DFT results

According to GGA-PBEsol, Ag<sub>7</sub>Al (No. 71) has a DOS near E<sub>F</sub> (about ±0.4 eV) of 0.275 states/eV per atom. According to GGA-PBEsol, the Vac<sub>Nb</sub>[0] defect (14-fold site) in Nb<sub>8</sub>V (No. 139) (27-atom cell) has a DOS near E<sub>F</sub> (about ±0.4 eV) of 1.355 states/eV per atom. According to r²SCAN+rVV10, the Ag<sub>Ni</sub>[0] defect (6-fold site) in AgNi<sub>5</sub>Se<sub>8</sub> (No. 119) (28-atom cell) has a DOS near E<sub>F</sub> (about ±0.4 eV) of 0.634 states/eV per atom. At the GAM level, Ag<sub>7</sub>In<sub>2</sub>Sn (No. 8) shows a DOS near E<sub>F</sub> (about ±0.4 eV) of 0.311 states/eV per atom. At the HSE06 hybrid DFT level, Zr<sub>4</sub>AgZn (No. 123) shows a DOS near E<sub>F</sub> (about ±0.4 eV) of 0.553 states/eV per atom. At the r²SCAN+rVV10 level, the V<sub>Ni</sub>[0] defect (site 1 of 2) in Ni<sub>3</sub>Ag<sub>3</sub>Sn<sub>2</sub> (No. 25) (32-atom cell) shows a DOS near E<sub>F</sub> (about ±0.4 eV) of 0.558 states/eV per atom. According to r²SCAN+rVV10, the Cr<sub>Co</sub>[0] defect (site 4 of 4) in Hf<sub>3</sub>CrCo<sub>8</sub> (No. 160) (36-atom cell) has a DOS near E<sub>F</sub> (about ±0.4 eV) of 0.877 states/eV per atom, a spin polarization near E<sub>F</sub> of -33.51 %, a net magnetic moment of the simulation cell (spin only) of 40.98 μ_B and a maximum atom-resolved spin moment of 3.354 μ_B. According to GGA-PBEsol, the Sc<sub>Y</sub>[0] defect in YScIn<sub>2</sub>N<sub>4</sub> (No. 65) (32-atom cell) has a DOS near E<sub>F</sub> (about ±0.4 eV) of 0.079 states/eV per atom. According to EV93, the As<sub>Cu</sub> defect in tetragonal SrCuO<sub>2</sub> (1 in 8) has a DOS near E<sub>F</sub> (about ±0.4 eV) of 0.196 states/eV per atom. At the WC level, the C<sub>N</sub>[0] defect (next to 2 Hf and 4 Nb) in HfNb<sub>3</sub>C<sub>2</sub>N<sub>2</sub> (No. 8) (32-atom cell) shows a DOS near E<sub>F</sub> (about ±0.4 eV) of 0.367 states/eV per atom. At the r2SCAN meta-GGA level, the V<sub>Ag</sub>[0] defect (site 2 of 2) in RhPd<sub>12</sub>Ag<sub>3</sub> (No. 123) (32-atom cell) (remark: doubtful) shows a DOS near E<sub>F</sub> (about ±0.4 eV) of 0.990 states/eV per atom and a net magnetic moment of the simulation cell (spin only) of 9.923 μ_B. According to r²SCAN+rVV10, Co substituting for Cu (site 1 of 2) in Cu3SbS4 (Pmn21) (1 in 12) has a DOS near E<sub>F</sub> (about ±0.4 eV) of 0.420 states/eV per atom. According to MS2, Ti<sub>3</sub>Si<sub>2</sub> (No. 127) has a DOS near E<sub>F</sub> (about ±0.4 eV) of 0.769 states/eV per atom. At the r2SCAN meta-GGA level, the Ni<sub>Zn</sub> defect in CaZnGe (No. 194) (1 in 8) shows a DOS near E<sub>F</sub> (about ±0.4 eV) of 0.290 states/eV per atom. At the HSE06 hybrid DFT level, the Al<sub>Ni</sub> defect in MgNiSi (No. 129) (1 in 8) shows a DOS near E<sub>F</sub> (about ±0.4 eV) of 0.351 states/eV per atom. At the BEEF-vdW level, the Br<sub>Te</sub> defect in Ti<sub>5</sub>Te<sub>4</sub> (No. 87) (1 in 12) shows a DOS near E<sub>F</sub> (about ±0.4 eV) of 0.887 states/eV per atom. According to r2SCAN meta-GGA, NbSi<sub>3</sub>C<sub>4</sub> (No. 6) has a DOS near E<sub>F</sub> (about ±0.4 eV) of 0.187 states/eV per atom. At the HSE06 hybrid DFT level, the Al<sub>i</sub>[0] defect in AgAl<sub>7</sub> (No. 123) (32-atom cell) shows a DOS near E<sub>F</sub> (about ±0.4 eV) of 0.309 states/eV per atom. According to HSE06 hybrid DFT, La<sub>2</sub>Zn<sub>7</sub>Ga (No. 115) has a DOS near E<sub>F</sub> (about ±0.4 eV) of 0.462 states/eV per atom. According to r2SCAN meta-GGA, the Cd<sub>Cu</sub> defect in ZrAuCu (No. 187) (1 in 12) has a DOS near E<sub>F</sub> (about ±0.4 eV) of 0.574 states/eV per atom. According to r²SCAN-L, Pd3Bi2MnO8 (P-1) has a DOS near E<sub>F</sub> (about ±0.4 eV) of 0.196 states/eV per atom, a spin polarization near E<sub>F</sub> of -26.82 % and a maximum atom-resolved spin moment of 2.658 μ_B. According to HSE12s, the Cs<sub>Ba</sub> defect in Ba<sub>2</sub>MnO<sub>4</sub> (No. 139) (1 in 10) (remark: not the ground state) has a DOS near E<sub>F</sub> (about ±0.4 eV) of 0.108 states/eV per atom, a spin polarization near E<sub>F</sub> of -80.17 %, a net magnetic moment of the simulation cell (spin only) of 16 μ_B and a maximum atom-resolved spin moment of 2.812 μ_B. At the GGA-PBEsol level, the As<sub>Ga</sub>[0] defect (next to 1 As and 3 Sb) in In<sub>3</sub>Ga<sub>3</sub>AsSb<sub>5</sub> (No. 8) (36-atom cell) shows a DOS near E<sub>F</sub> (about ±0.4 eV) of 0.126 states/eV per atom. At the r2SCAN meta-GGA level, the Mg<sub>Ag</sub> defect in AgCu<sub>4</sub>Bi (No. 216) (1 in 4) (remark: doubtful) shows a DOS near E<sub>F</sub> (about ±0.4 eV) of 0.242 states/eV per atom.